Calculated properties

Formula & System & Method & Remark & Result \\
\hline
TiN(111) capped with a complete NH layer in place of the next N layer & bis(cyclopentadienyl)ruthenium adsorbed, 0.93 nm² surface unit cell & transition-state theory on optB88-vdW//r2SCAN+rVV10 & not checked against measurements & Arrhenius activation energy of molecular desorption at 250 °C 0.59 eV; 150 °C rate constant for desorption as the intact molecule, as log10(k/s⁻¹) 9.4; 250 °C rate constant for desorption as the intact molecule, as log10(k/s⁻¹) 10.8; 350 °C rate constant for desorption as the intact molecule, as log10(k/s⁻¹) 11.7; 450 °C rate constant for desorption as the intact molecule, as log10(k/s⁻¹) 12.3 \\
amorphous SiO$_{2}$ with 4.1 OH/nm² & bis(ethylcyclopentadienyl)ruthenium adsorbed on a full inhibitor layer of (tert-butyl)(dimethylamino)dimethylsilane (bound by SiMe2(tBu)(NMe2) + H* → SiC6H15* + C2H7N; 2.1 per nm²), 1.45 nm² surface unit cell & transition-state theory on rev-vdW-DF2//r2SCAN+rVV10 & not checked against measurements; one patch of a glass that a learned potential made; the slab has a lower form; with estimated vibrations & Arrhenius activation energy of molecular desorption at 250 °C 0.66 eV; 150 °C rate constant for desorption as the intact molecule, as log10(k/s⁻¹) 10.4; 250 °C rate constant for desorption as the intact molecule, as log10(k/s⁻¹) 11.9; 350 °C rate constant for desorption as the intact molecule, as log10(k/s⁻¹) 12.9 \\
amorphous HfO2 with 6.7 OH per nm² & HfCl4 adsorbed on a full inhibitor layer of butylamine (bound by BuNH2 + OH* → C4H10N* + H2O; 4.2 per nm²), 1.19 nm² cell & transition-state theory on optB88-vdW//r2SCAN+rVV10 & not checked against measurements; it binds more strongly between the inhibitors; one patch of a glass that a learned potential made; rates may be too high at low temperature; with estimated vibrations & Arrhenius activation energy of molecular desorption at 250 °C 0.74 eV; 150 °C rate constant for desorption as the intact molecule, as log10(k/s⁻¹) 9.4; 250 °C rate constant for desorption as the intact molecule, as log10(k/s⁻¹) 11.1; 350 °C rate constant for desorption as the intact molecule, as log10(k/s⁻¹) 12.2 \\
bare (0001) face of ruthenium & tetrakis(dimethylamido)hafnium adsorbed on a full inhibitor layer of benzenethiol (bound by PhSH → C6H5S* + ½ H2; 1.9 per nm²), less one molecule per cell,, 1.57 nm² surface unit cell & transition-state theory on rev-vdW-DF2//r2SCAN+rVV10 & not checked against measurements; the inhibitors move aside, over an unknown barrier; with estimated vibrations & Arrhenius activation energy of molecular desorption at 250 °C 2.23 eV; 150 °C rate constant for desorption as the intact molecule, as log10(k/s⁻¹) -3.0; 250 °C rate constant for desorption as the intact molecule, as log10(k/s⁻¹) 2.1; 350 °C rate constant for desorption as the intact molecule, as log10(k/s⁻¹) 5.5 \\
bare (110) face of tungsten & tris(cyclopentadienyl)lanthanum adsorbed on a full inhibitor layer of (dimethylamino)trimethylsilane (bound by SiMe3(NMe2) → SiC5H14N* + ½ H2; 2.0 per nm²), less one molecule per cell,, 1.48 nm² surface unit cell & transition-state theory on optB88-vdW//r2SCAN+rVV10 & not checked against measurements; with estimated vibrations & Arrhenius activation energy of molecular desorption at 250 °C 2.39 eV; 150 °C rate constant for desorption as the intact molecule, as log10(k/s⁻¹) -8.9; 250 °C rate constant for desorption as the intact molecule, as log10(k/s⁻¹) -3.4; 350 °C rate constant for desorption as the intact molecule, as log10(k/s⁻¹) 0.3 \\
amorphous Al2O3 with 7.2 OH per nm² & MoCl5 adsorbed on a full inhibitor layer of pinacolborane (bound by HBpin + H* → BC6H12O2* + H2; 2.7 per nm²), less one molecule per cell,, 1.11 nm² cell & transition-state theory on rev-vdW-DF2//r2SCAN+rVV10 & not checked against measurements; one patch of a glass that a learned potential made; the slab has a lower form; with estimated vibrations & Arrhenius activation energy of molecular desorption at 400 °C 1.02 eV; 250 °C rate constant for desorption as the intact molecule, as log10(k/s⁻¹) 9.1; 400 °C rate constant for desorption as the intact molecule, as log10(k/s⁻¹) 11.4; 550 °C rate constant for desorption as the intact molecule, as log10(k/s⁻¹) 12.8 \\